Computed values

slab of Si$_{0.5}$Ge$_{0.5}$(100)-(2×1) with each dimer atom capped by a single H and HF subsequently added at an areal density of 3.3 nm⁻², recoil ejection of F from the surface, kick along the outward normal to the F atom, which has 1 F-Si bond to the surface and is outermost, 1.22 nm² cell at 0 K, one trajectory after a recoil of 8.195 eV
functional: r²SCAN molecular dynamics
force pulling the F back (at 76.06 fs): 0.35 eV/Å

initially bare Mo(110), then modified (added F: 7.2 per nm²), recoil ejection of F from the surface, kick along the outward normal to the F atom, which has 3 F-Mo bonds to the surface and is outermost, 0.84 nm² cell at 0 K, one trajectory after a recoil of 5.733 eV
functional: r²SCAN molecular dynamics
remark: may be off, as the trajectory didn't conserve energy well; the fragment may still share charge with the slab where its flight was stopped
force pulling the F back (at 7.24 fs): 2.52 eV/Å
force pulling the F back (at 15.45 fs): 2.50 eV/Å
force pulling the F back (at 23.52 fs): 1.97 eV/Å
force pulling the F back (at 35.17 fs): -1.12 eV/Å